- cubic TaC (100)/orthorhombic BaH2 (011) interface: r²SCAN+rVV10 (remark: this method failed a lab check: work of separation) work of separation W_sep 1.37 J/m2